Simulation summary

At the r2SCAN level, one F atom replacing one O atom in a-InGaZnO4 at a reduced density of 5.24 g/cm³ (fluorine incorporated as fluoride, bridging two indium atoms at 2.13 and 2.17 Å, defect charge +1) (remark: a learned potential made the glass) shows a harmonic frequency of the defect's highest localized mode with the host clamped of 409 cm⁻¹ and a Bader charge on that F atom of -0.81 e.